Calculated properties

| crystal | symmetry | method | remark | mixing energy relative to Cs4SnS4 and Cs4SnTe4 in the P-43m structure [meV per atom] |
|---|---|---|---|---|
| SnCs4TeS3 | R3m | r2SCAN meta-GGA | doubtful: it includes the strain energy of another functional's geometry | 20.98 |